Computed values

## Ba3LaO4 (space group I4/mmm)
N12 results
remark: doubtful: it includes the strain energy of another functional's geometry
formation energy: -2.5 eV/atom

## GdSeO3Cl(010) surface (space group Pnma), 7.0-Å-thick slab
HISS results
remark: doubtful: it includes the strain energy of another functional's geometry
γ_surf: 0.4 J/m^2

## Ti3Ir2CuGaAl2 (space group Amm2), (010) surface, 12.4 Å film
vdW-DF-C09 results
remark: doubtful: it includes the strain energy of another functional's geometry
γ_surf: 2.9 J/m^2

## CaZn2Bi2(10-11) surface (space group P-3m1), 10.4-Å-thick slab
LDA results
EA: 4.0 eV